First-principles data

With DD-r2SCAN, we obtain for a Si vacancy paired with a H interstitial defect in zincblende SiGe (an ordered alloy, net spin 1 μB at charge 0 and 2 μB at charge -1) (remark: the spin is unsure; such values missed their lab check) a PL FWHM (0 K, electron capture, initial charge 0) of 0.08 eV and a full width at half maximum of the emission band at 0 K for hole capture at charge -1 of 0.06 eV.
Calculations on Hf on Si's site next to interstitial F in alpha-quartz SiO2 [P3221] (net spin 1 μB at charge 0 and 0 μB at charge -1, in a metastable form at charge 0) with HISS (remark: such values missed their lab check) yield a PL FWHM (0 K, electron capture, initial charge 0) of 0.79 eV.
Calculations on Ni on Ti's site in tetragonal SrTiO3 [I4/mcm] (net spin 1 μB at charge -1 and 2 μB at charge -2) with DD-r2SCAN (remark: one charge is never the lowest (negative U); depends on the cell's size; may include a distortion of the host itself; such values missed their lab check) yield a PL FWHM (0 K, electron capture, initial charge -1) of 0.60 eV.
With r2SCAN meta-GGA, we obtain for a Cd-on-Ga substitution paired with a Cd-on-Ga substitution in wurtzite gallium nitride [P63mc, No. 186] (net spin 3 μB at charge +1 and 2 μB at charge 0) (remark: the spin is unsure; one charge would lose its carrier to a band; such values missed their lab check) a PL FWHM (0 K, electron capture, initial charge +1) of 0.28 eV.
With HISS, we obtain for interstitial O in monoclinic gallium(III) oxide (net spin 0 μB at charge 0 and 1 μB at charge -1, in a metastable form at charge 0) (remark: a lower electronic state was found; one charge is never the lowest (negative U); one vibration describes it poorly; the host also self-traps holes; such values missed their lab check) a full width at half maximum of the emission band at 0 K for hole capture at charge -1 of 0.49 eV.
With HISS, we obtain for a N interstitial defect in m-zirconium dioxide (net spin 0 μB at charge +1 and 1 μB at charge 0, in a metastable form at charge +1) (remark: a lower electronic state was found; one charge is never the lowest (negative U); one vibration describes it poorly; the host also self-traps holes; such values missed their lab check) a full width at half maximum of the emission band at 0 K for hole capture at charge 0 of 0.45 eV.
Calculations on a Pt-on-Al substitution in alpha-aluminum oxide (net spin 1 μB at charge 0 and 2 μB at charge -1) with HISS (remark: such values missed their lab check) yield a PL FWHM (0 K, electron capture, initial charge 0) of 0.81 eV and a full width at half maximum of the emission band at 0 K for hole capture at charge -1 of 0.70 eV.
With DD-r2SCAN, we obtain for a Cu-on-Si substitution in 3C-silicon carbide (net spin 2 μB at charge -1 and 1 μB at charge -2) (remark: the spin is unsure; such values missed their lab check) a full width at half maximum of the emission band at 0 K for hole capture at charge -2 of 0.33 eV.